Calculated properties

DFT (PBEsol) run on α-cristobalite SiO₂(101) surface with 4.9 single silanol groups per nm², band of the bend of OH bonded to Si (the higher in wavenumber of 2 such; one mode per cell) at the reacting site before the step In-O-H* + HfCl4 → In-O-HfCl3* + HCl (earlier: InMe3 binds at O-H and loses Me as CH4, then H2O replaces the grafted group's Me with OH, releasing CH4 (twice)), lateral cell size 1.6 nm² (remark: not checked against measurements; rough, from few k-points) finished: infrared intensity per cell, sum of the two in-plane polarizations = 20 km/mol
RPBE//r2SCAN+rVV10 run on otherwise H-covered 3C-SiC(001)-2×1, reaction SiCl4(g) → SiCl3* + Cl* (dissociative adsorption) at the two atoms of one dimer (bare Si and bare Si), 1.52 nm² cell (remark: not checked against measurements) finished: ΔE_ads before reaction (negative if bound) = 0.35 eV, product energy referenced to the separated reactants = -1.47 eV
PBE0-D3(BJ) on r2SCAN+rVV10 geometries run on vitreous Zr₂Al₂O₇, one triplet O2 molecule, at one cell's bottleneck, in a ring of 4 Al, 3 Zr and 7 O atoms, centred 1.49 Å from the nearest atom of the undisturbed glass, closest contact O to Al 2.04 Å (remark: not checked against measurements; a learned potential made the glass; bonds of the glass change; the search can miss sites where the gas takes an electron or reacts; for the intact gas, which may also react with the glass; the gas is partly an ion, which semilocal DFT favours; a lower path may be missing) finished: permeation activation energy EP (maximum along the most favorable pathway through the glass, measured from the free gas) = 4.61 eV, energy barrier for diffusion along the easiest path through the glass (highest point minus lowest-energy site) = 3.63 eV
LAK on r2SCAN geometries run on amorphous multicomponent oxide with In, Ga and Zn cations in a mole ratio of 2:3:1, O atom (bonded to 1 In and 2 Ga; 2.91 Å from the defect) at an O vacancy holding two H (charge 0; as two H on metals; the missing O was bonded to 2 In and 2 Ga; nearest metals Ga at 2.2 Å, In at 2.3 Å, In at 2.4 Å, Ga at 2.5 Å and In at 3.4 Å) (remark: such values missed their lab check; a learned potential made the glass) finished: ¹⁷O quadrupolar coupling constant C_Q = 5.19 MHz